Simulation summary

r2SCAN with semicore states gives an O atom (bonded to 1 In, 2 Ga and 1 Zn at 1.88 to 2.61 Å) in a-InGaZnO4 (low density, 4.75 g/cc) (defect-free, quenched sample 4) (remark: such values missed their lab check; a learned potential made the glass) a quadrupole coupling C_Q of ¹⁷O of 2.58 MHz.
LDA predicts that polar orthorhombic (Pca21) Hf0.5Zr0.5O2 ((001) film at +3% biaxial strain, one quasi-random Hf16Zr16O64 cell, single domain, axis 1 the long one and 3 along the polarization as counted from fluorite) (remark: not checked against measurements) has a piezoelectric constant d33,f of a clamped film (along its normal) of -7.46 pm/V.
r2SCAN+rVV10 gives MoO2Cl2 adsorbed on a full inhibitor layer of trichloro(propyl)silane (bound by Si(nPr)Cl3 + H* → SiC3H7Cl2* + HCl; 2.7 per nm²), less one molecule per cell, on a-Al2O3 slab with 7.2 surface OH per nm² (1.11 nm² cell) (remark: not checked against measurements; one patch of a glass that a learned potential made; the slab has a lower form) a molecular adsorption energy (negative if bound) of -1.13 eV.
HSE06 on r2SCAN geometries gives an O atom (bonded to 4 In; 3.18 Å from the defect) at an O vacancy holding two H (charge +2; as one H on metal and a hydroxyl; the missing O was bonded to 4 In; nearest metals In at 2.1 Å, In at 2.2 Å, In at 2.3 Å, In at 2.7 Å and In at 3.6 Å) in amorphous indium gallium zinc oxide with an atomic ratio of In:Ga:Zn = 4:1:1 (remark: such values missed their lab check; a learned potential made the glass; includes a lasting rearrangement of the glass) a quadrupole coupling C_Q of ¹⁷O of -2.63 MHz.
optB88-vdW//rev-vdW-DF2 predicts that CH3C(C)CHCCH3 adsorbed on Ru(0001) (remark: the same calculation in rev-vdW-DF2 missed its lab check) has a formation energy (against CH4(g) and H2(g)) of 4.20 eV.
r2SCAN+rVV10 gives P21/c ZrO2 with 18.8% of the cations replaced by Yb, charge-balanced by O vacancies at 4.69% site concentration (stress-free, one quasi-random Zr26Yb6O61 cell) (remark: not checked against measurements; the monoclinic phase is strongly distorted) a Hill bulk modulus of 153 GPa and a Hill shear modulus of 74 GPa.
transition-state theory on ωB97M-V//r2SCAN+rVV10 gives the etch step (*Si)2(*SiH)GeF + HF(g) + H2O(g) → (*Si)(*SiH)GeF2 + *SiH + H2O(g) (HF breaking the Ge-Si back bond, with H2O as the proton's relay; Ge in place of the reacting Si atom) on Si(100) 2×1 with both atoms of every dimer bearing one H (1.18 nm² cell) (remark: r2SCAN+rVV10 missed its lab check on barriers) a log10 of the rate constant of crossing the barrier in s⁻¹ (from the adsorbed state, 25 °C) of -21.8, a log10 of the rate constant of crossing the barrier in s⁻¹ (from the adsorbed state, 250 °C) of -7.4 and a log10 of the rate constant of crossing the barrier in s⁻¹ (from the adsorbed state, 600 °C) of 0.2.
r2SCAN+rVV10 gives a shorted capacitor of polar (Pca21) ZrO2 (001) between NiAl(110) electrodes (8 cation planes thick, CsCl-type NiAl strained to fit the film, abrupt single-domain model, polarization counted from cubic fluorite, planes counted from the interface that the polarization points away from) (remark: not checked against measurements; the electrode is strained by up to 7.8%; an electrode reconstructed) a mean cation Bader charge in cation plane 1 of 2.61 e, a mean cation Bader charge in cation plane 2 of 2.68 e, a mean cation Bader charge in cation plane 3 of 2.68 e, a mean cation Bader charge in cation plane 4 of 2.68 e, a mean cation Bader charge in cation plane 5 of 2.68 e and a mean cation Bader charge in cation plane 6 of 2.68 e.